First-principles data

Compound & Case & Theory & Remark & Result \\
\hline
OH-terminated amorphous SiO$_{2}$ (4.1 OH nm⁻²) & reaction O-H* + MoO2Cl2 → O-MoO2Cl* + HCl at a full inhibitor layer of dichlorodimethylsilane (bound by SiMe2Cl2 + H* → SiC2H6Cl* + HCl; 2.8 per nm²), 1.45 nm² cell, gas at 10 Pa & transition-state theory on optB88-vdW//r²SCAN+rVV10 & not checked against measurements; one patch of a glass that a learned potential made; the slab has a lower form; with estimated vibrations & activation energy of the reaction from the adsorbed state, from the local Arrhenius slope at 400 °C 0.80 eV; log10 of the surface reaction rate constant relative to the adsorbed state, k in s⁻¹, T = 400 °C 5.8; log k$_{b}$ (base 10, backward reaction, s⁻¹) at 400 °C 11.3; decadic logarithm of the reaction probability per incident molecule at 400 °C -7.6 \\
bare Ru(0001) & C atom (bonded to H, 2 C and Ru, and to Ru of the surface; one of 2 alike) of intact adsorbed (benzene)(1,3-cyclohexadiene)ruthenium, coverage 0.99 per nm² & RPBE ΔSCF on r²SCAN+rVV10 geometries & not checked against measurements; partly dissociated, with a bond stretched by over 18%; at best metastable, as a reacted form is lower & core-level C 1s binding-energy shift (relative to C bonded to H, 2 C and Ru in gaseous Ru(C6H6)(chd), 1.41, 1.42 and 2.21 Å from its heavy neighbours, after adding the adsorbate-free surface's work function) -1.11 eV \\
one Pt atom on a free-standing octahedral (1T) TiS$_{2}$ monolayer missing one S atom from its upper face & where it lands from above & r²SCAN+rVV10 & this method missed its lab check & out-of-plane position relative to the sheet center plane 1.50 Å \\
O$_{2}$ molecule at an interstitial site in amorphous InGaZnO with an In:Ga:Zn ratio of 2:1:3 & charge 0, as a triplet O2 molecule, with O bonded to Zn at 2.15 Å, and O bonded to no metal & DFT (r2SCAN) & a learned potential made the glass & length of the O-O bond 1.221 Å; highest defect-mode frequency in the harmonic, fixed-host approximation 1466 cm^-1; mean atoms-in-molecules (AIM) charge of that oxygen -0.10 e \\
gas-phase bond fission of SnCl$_{3}$ yielding SnCl$_{2}$ + Cl & - & B2GP-PLYP-D3(BJ)//ωB97X-D3(BJ) & not checked against measurements & bond dissociation energy (BDE) at 0 K 1.74 eV \\
OH-terminated amorphous Al$_{2}$O$_{3}$ (7.2 OH nm⁻²) & reaction [C6H4N3]* + MoCl5 → Cl* + [C6H4N3]MoCl4 at a full inhibitor layer of benzotriazole (bound by benzotriazole + OH* → C6H4N3* + H2O; 3.6 per nm²), 1.11 nm² cell & optB88-vdW//r²SCAN+rVV10 & not checked against measurements; one patch of a glass that a learned potential made; the slab has a lower form & reaction energy including product desorption, relative to the separated reactants 0.80 eV \\
bare Mo(110) surface & reaction MoCl5 → MoCl4* + Cl* at a full inhibitor layer of trichloro(propyl)silane (bound by Si(nPr)Cl3 → SiC3H7* + 3 Cl*; 2.0 per nm²), less one molecule per cell,, 1.54 nm² cell, gas at 10 Pa & transition-state theory on optB88-vdW//r²SCAN+rVV10 & not checked against measurements; an unconfirmed saddle; the inhibitors move aside, over an unknown barrier; the reference layer relaxed to a lower form; with estimated vibrations & log10 of the surface reaction rate constant relative to the adsorbed state, k in s⁻¹, T = 400 °C 10.6 \\
the intermediate in the aqueous cleavage of the Hf-O bond of Hf(OH)3-OHf(OH)3 (a cluster model of HfO2) by F⁻ & 3 further explicit waters, etchant at 1 mol/L, a path on which the metal first binds the new group; at this point: with the bond whole and a new group other than water on the metal & B3LYP-D4/C-PCM & - & Hf-O bond distance (bond to the leaving group) 2.186 Å; d(Hf–F) of the new bond 2.062 Å; angle subtended at the central atom by the added group and the leaving group 84 degrees \\